We ran r2SCAN+rVV10 on TaCs₆P₄ (P6₃mc) and found that its mean Cs Bader volume is 40.0 Å^3, its mean Ta Bader volume is 16.7 Å^3 and its mean P Bader volume is 41.1 Å^3.
We ran r²SCAN on Au₂Pd₅Ta (I4/mmm) and found that its Drude plasma energy ħΩ_p is 3.86 eV, its √⟨v_F²⟩ is 5.07 ×10⁵ m/s, its interconnect figure of merit ρλ is 18.8 ×10⁻¹⁶ Ω m², its ħω_p,min is 3.68 eV, its largest principal plasma frequency is 3.94 eV and its electrical resistivity times electron mean free path (ρ·λ) for transport along the best axis is 17.4 ×10⁻¹⁶ Ω m².
When NH₄LaS₂O₈ (P2₁/m) is calculated with r²SCAN, the ρ_calc is 3.26 g/cm³.
We ran r2SCAN+rVV10 on Ba₈P₅ (C2/m) and found that its occupation n_5p per Ba atom is 6.0, its centre of gravity of the occupied Ba 5p states with respect to the Fermi energy is -13.70 eV, its occupation n_3p per P atom is 4.9 and its centre of gravity of the occupied P 3p states with respect to the Fermi energy is -1.39 eV.
When MgVPd6 (P4/mmm) is calculated with r²SCAN, the elastic constant C11 is 207 GPa, the elastic constant C12 is 142 GPa, the elastic constant C13 is 137 GPa, the elastic constant C33 is 202 GPa, the elastic constant C44 is 93.7 GPa and the elastic constant C66 is 98.5 GPa.
We ran r²SCAN on SrPt(SO4)2 (C2/m) and found that its mean Bader charge on strontium atoms is 1.74 e, its mean Bader charge on platinum atoms is 1.05 e, its mean Bader charge on sulfur atoms is 4.04 e and its mean Bader charge on oxygen atoms is -1.36 e.
We ran r2SCAN+rVV10 on GaTlRb₂Br₄ (P2/m) and found that its mh* along b is 4.0 m_0, its hole effective mass mh* at 7° to the [101̄] axis is 4.9 m_0 and its hole effective mass mh* at 7° to the [101] axis is 6.7 m_0.
When Au₅MnY₃ (R3̄) is calculated with r²SCAN, the bulk modulus B is 99 GPa.
When Sr4Ta3VO12 (Im-3m) is calculated with r2SCAN+U, the ΔEf is -3.25 eV per atom.
We ran r²SCAN on CuFrF₃ (P4/mbm) and found that its splitting between the top valence band and the next same-spin band is 0.15 eV.
We ran r²SCAN on RhLaN (P4₂/mmc) and found that its occupation n_2p per N atom is 3.9 and its centre of gravity of the occupied N 2p states with respect to the Fermi energy is -4.67 eV.
We ran r²SCAN on Ga₅Zn₆ (C2/m) and found that its N_3d(EF) of Zn in states/(eV·Zn atom) is 0.010, its N_4s(EF) of Ga in states/(eV·Ga atom) is 0.097 and its N_4p(EF) of Ga in states/(eV·Ga atom) is 0.30.
When LiBaTe2 (P4/nmm) is calculated with r2SCAN+rVV10, the electric field gradient (EFG) Vzz at lithium nuclei is 0.03 ×10²¹ V/m², the electric field gradient (EFG) Vzz at barium nuclei is 0.22 ×10²¹ V/m², the ηQ(Ba) is 0.00, the Ba quadrupolar coupling magnitude is 1.27 MHz and the highest ν_NQR(Ba) is 0.633 MHz.
We ran r2SCAN+rVV10 on C₁₆H₁₀ (P2₁/c) and found that its CBM effective mass is 1.40 m_0.
We ran r2SCAN shifted to the HSE06 gap on Sc₃Li₂NaS₆ (C2/m) and found that its E_onset (direct absorption, α = 1/μm) is 3.48 eV, its calculated energy difference ΔE (absorption onset minus band gap) is 0.86 eV, its E_onset (direct absorption, α = 10/μm) is 3.58 eV, its optical absorption coefficient for vertical transitions at a wavelength of 589 nm is 0.00 per μm and its ideal solar cell efficiency η (thickness L = 0.5 μm, direct absorption) is 1.1 %.
When Sc₈P₃Te₄S (R3̄m) is calculated with r²SCAN, the occupation n_5p per Te atom is 4.7, the centre of gravity of the occupied Te 5p states with respect to the Fermi energy is -3.86 eV, the occupation n_3p per S atom is 4.8 and the centre of gravity of the occupied S 3p states with respect to the Fermi energy is -5.40 eV.
We ran r2SCAN+rVV10 on AlGaTeS (P3m1) and found that its electron density-of-states effective mass is 2.0 m_0, its NC (300 K) is 6.9e+19 cm^-3, its E_CB2 − E_CB1 is 0.54 eV, its effective mass of a hole (m*h) is 0.49 m_0, its hole density-of-states effective mass is 2.0 m_0 and its Nv at 300 K is 7.2e+19 cm^-3.
We ran r2SCAN+rVV10 on AgLa₂CsSe₄ (Cmcm) and found that its occupation n_5p per Cs atom is 6.0, its normalized first moment of the occupied Cs 5p projected density of states about the VBM is -7.73 eV, its occupation n_4d per Ag atom is 9.8, its normalized first moment of the occupied Ag 4d projected density of states about the VBM is -3.49 eV, its occupation n_5d per La atom is 1.8 and its occupation n_4f per La atom is 0.2.
When C₁₁H₇BF₉N₃ (P2₁) is calculated with r2SCAN+rVV10, the mean Bader charge on carbon atoms is 0.59 e, the mean Bader charge on hydrogen atoms is 0.11 e, the mean Bader charge on boron atoms is 2.52 e, the mean Bader charge on nitrogen atoms is -0.99 e and the mean Bader charge on fluorine atoms is -0.75 e.
When RaNaBS₃ (C2/m) is calculated with r2SCAN shifted to the HSE06 gap, the refractive index (589 nm, 30° from c) is 1.96, the refractive index at 589 nm for light polarized along b is 2.22 and the principal refractive index at 589 nm (18° from a) is 2.22.
We ran HSE on La2GdB10O19 (C2) and found that its calculated Eg (direct) is 3.74 eV.
When NiTaSi (Pnma) is calculated with r²SCAN, the mean imaginary dielectric constant ε₂ due to interband transitions at wavelengths of 800 to 2500 nm is 29.
We ran r²SCAN on Al₃FeZr₂ (P6₃/mmc) and found that its bulk modulus B is 121 GPa.
When Fe₂CaCsCl₈ (C2/m) is calculated with r2SCAN+U+rVV10, the volume is 30.0 Å³ per atom.